Computed values

In₂Al₂AsSb₃ (#156)
functional: LAK
atomic volume: 32.1 Å3/atom

beta-V₂O₅ (#11), [100] axis strained uniaxially by +2.4%
functional: PET-MAD-S 1.6+D3(BJ) (machine-learned potential)
energy difference ΔE with respect to the unstrained lattice: 2.227 meV/atom
uniaxial stress σ (positive in tension): 2.395 GPa

BaReN₃ (#63)
functional: HISS+SOC
atomic volume: 16.0 Å3/atom

YPdMgGe2 (I-4m2)
functional: r2SCAN meta-GGA
atomic volume: 18.8 Å3/atom

ZrTiBr8 (P2)
functional: r2SCAN+D3(BJ)-ATM
remark: without LO-TO splitting
highest phonon wavenumber at q = 0 (without LO–TO splitting): 340 cm⁻¹

ScInN2 (R-3m)
functional: LDA (VWN)
effective mass of electrons: 0.70 m₀

SiH3I (Pmn21), at 4.5 GPa
functional: DD-r2SCANH
calculated direct band gap: 4.243 eV

AuAlTe₂ (#122)
functional: r2SCAN+SOC
effective mass of electrons: 0.07 m₀